Computed values

At the PBE+D3 level, CuPb4Se4S4 (space group R3m) shows a density of states within about 0.4 eV of the Fermi level of 0.466 states/eV per atom.

According to DFT (LDA), TaSiC2 (space group P3m1, No. 156) has a density of states within about 0.4 eV of the Fermi level of 0.345 states/eV per atom.

At the DFT-PBEsol level, Co6TiSiGe5 (space group P6mm, No. 183) shows a density of states within about 0.4 eV of the Fermi level of 0.753 states/eV per atom, a spin polarisation near the Fermi level of -0.55 % and a largest spin moment on one atom of 0.161 μB.

According to DFT-PBEsol, ReO3 (space group P6322) has a density of states within about 0.4 eV of the Fermi level of 0.261 states/eV per atom and an energy relative to the Pm-3m structure of 86.86 meV/atom.

According to DFT-PBEsol, dititanium carbide (space group Fd-3m, No. 227) has a density of states within about 0.4 eV of the Fermi level of 0.523 states/eV per atom.

According to DFT-r2SCAN, Hf3Zr4N7 (space group C2/m) (+2% biaxial strain in the (100) plane) has a density of states within about 0.4 eV of the Fermi level of 0.322 states/eV per atom.

Experimentally, CrSb (B8_1 (NiAs type), P63/mmc) has an ordered moment of 2.7 μB (for Cr, given as 2S, below Neel point, neutron diffraction). At the DFT (LDA) level, NiAs-type chromium antimonide (ferromagnetic configuration) shows a density of states within about 0.4 eV of the Fermi level of 0.664 states/eV per atom, a spin polarisation near the Fermi level of 29.88 % and a largest spin moment on one atom of 2.548 μB.

At the SCAN level, Ru5Co3Al8 (space group Pmmm) shows a density of states within about 0.4 eV of the Fermi level of 0.498 states/eV per atom.

According to DFT-PBEsol, MnCoNi2 (space group Pmmm, No. 47) has a density of states within about 0.4 eV of the Fermi level of 1.228 states/eV per atom and a largest spin moment on one atom of 2.801 μB.

At the DFT-PBEsol level, TaCo2Al (space group P4/mmm, No. 123) (nonmagnetic calculation) shows a density of states within about 0.4 eV of the Fermi level of 0.934 states/eV per atom and an energy relative to the ferromagnetic start of -5.90 meV per Co atom.

At the DFT-PBE level, ZrNbMoN3 (space group P21/m) (+2% uniaxial strain along [001], other dimensions held) shows a density of states within about 0.4 eV of the Fermi level of 0.226 states/eV per atom.

At the DFT-r2SCAN level, RuMo3Si8 (space group Cmmm, No. 65) (uniaxial [010] strain of -1%) shows a density of states within about 0.4 eV of the Fermi level of 0.283 states/eV per atom.

At the DFT-r2SCAN level, HfTiV2S8 (space group Cmm2, No. 35) shows a density of states within about 0.4 eV of the Fermi level of 0.411 states/eV per atom, a spin polarisation near the Fermi level of 86.72 % and a largest spin moment on one atom of 1.457 μB.

At the rev-vdW-DF2 level, Al4B2N3Sb3 (space group P3m1, No. 156) shows a density of states within about 0.4 eV of the Fermi level of 0.231 states/eV per atom.

At the DFT-PBE level, HfNb3O8 (space group Immm, No. 71) (ε_biax = -2% in the (001) plane) shows a density of states within about 0.4 eV of the Fermi level of 0.489 states/eV per atom, an energy relative to the unstrained cell of 16.37 meV/atom and a mean in-plane stress, positive in tension of -11.19 GPa.

At the rSCAN level, TiCo2Ta (space group P4/mmm, No. 123) (sheared by +3.6% between the [001] and [110] axes) shows a density of states within about 0.4 eV of the Fermi level of 0.652 states/eV per atom and a largest spin moment on one atom of 1.364 μB.

According to r²SCAN+rVV10, MoReS2Te2 (space group Imm2, No. 44) (ε_biax = +1.2% in the (001) plane) has a density of states within about 0.4 eV of the Fermi level of 0.422 states/eV per atom.

According to DFT-PBEsol, CuNi4GaSe8 (space group F-43m, No. 216) has a density of states within about 0.4 eV of the Fermi level of 0.583 states/eV per atom.

According to DFT-PBE, HfZr4Se10 (space group R-3m) (remark: doubtful) has a density of states within about 0.4 eV of the Fermi level of 0.346 states/eV per atom.

According to DFT-PBE, MnCoPt2 (space group Pmmm) has a density of states within about 0.4 eV of the Fermi level of 1.012 states/eV per atom and a largest spin moment on one atom of 3.527 μB.

At the optB86b-vdW level, TiMoSe4 (space group P-3m1) shows a density of states within about 0.4 eV of the Fermi level of 0.278 states/eV per atom.

At the rev-vdW-DF2 level, TiW2AlCo8 (space group P3m1, No. 156) shows a density of states within about 0.4 eV of the Fermi level of 1.377 states/eV per atom, a spin polarisation near the Fermi level of -4.41 % and a largest spin moment on one atom of 0.598 μB.

According to DFT (LDA), Ti3Ni4 (space group R-3, No. 148) (sheared by +2.25% between the [11-20] and [1-100] axes) has a density of states within about 0.4 eV of the Fermi level of 0.902 states/eV per atom.

According to DFT-PBEsol, Si7C4Ge3 (space group Imm2, No. 44) (ε_biax = -3.6% in the (001) plane) has a density of states within about 0.4 eV of the Fermi level of 0.174 states/eV per atom and a mean in-plane stress, positive in tension of -7.938 GPa.

According to revTPSS, LaAl2B (space group P6_222, No. 180) has a density of states within about 0.4 eV of the Fermi level of 0.478 states/eV per atom.

According to DFT-PBEsol, Y5Pb3 (space group P63/mcm) (+3% biaxial strain in the (10-10) plane) has a density of states within about 0.4 eV of the Fermi level of 0.690 states/eV per atom, an energy relative to the unstrained cell of 18.73 meV/atom and a mean in-plane stress, positive in tension of 3.481 GPa.

According to DFT-PBEsol, Co3Pt2Si10 (space group C2/m, No. 12) has a density of states within about 0.4 eV of the Fermi level of 0.228 states/eV per atom.

According to DFT-PBEsol, NaSnS2 (space group Fd-3m) has a density of states within about 0.4 eV of the Fermi level of 0.480 states/eV per atom and an energy relative to the R-3m order of 12.53 meV/atom.

According to WC, Ag2Cu7Sn2Bi (space group P3m1, No. 156) has a density of states within about 0.4 eV of the Fermi level of 0.226 states/eV per atom.

At the WC level, V12AlSn3 (space group Pmmm, No. 47) (remark: doubtful) shows a density of states within about 0.4 eV of the Fermi level of 1.270 states/eV per atom.

At the DFT-PBE level, Rh5B4 (space group P6_3/mmc, No. 194) (remark: doubtful) shows a density of states within about 0.4 eV of the Fermi level of 0.332 states/eV per atom.

At the DFT-PBEsol level, In3B4As3Sb4 (space group R3m) shows a density of states within about 0.4 eV of the Fermi level of 0.152 states/eV per atom.